Simulation summary

Cs2Rb2Cu2PAs (space group Pm) by LDA (remark: doubtful) → electron effective mass 0.25 m_0
zircon-type ytterbium arsenate, uniaxial strain ∥ [001]: -1.5% by r²SCAN → electron effective mass 0.44 m_0
HfZrSnO6 (space group I4mm) by r²SCAN → electron effective mass 0.34 m_0
CsLiTeBr4Cl2 (space group C2) by LDA → electron effective mass 1.39 m_0